According to r2SCAN with HSE06 band edges, a Ti vacancy (V_Ti) in alpha-bismuth tetratitanate (site 8f at 0.15 0.26 0.02, in the growth that favours it most) (remark: further charges may be stable) has a formation energy (charge +2, Fermi level at VBM) of 3.31 eV, a formation energy (charge +1, Fermi level at VBM) of 4.13 eV, a formation energy (charge 0, Fermi level at VBM) of 5.37 eV, a formation energy (charge -1, Fermi level at VBM) of 6.74 eV, a formation energy (charge -2, Fermi level at VBM) of 7.94 eV and a formation energy (charge -4, Fermi level at VBM) of 10.04 eV.